Calculated properties

DFT-r2SCAN gives AgH2PS4 in No. 1 an energy of formation of -0.21 eV per atom.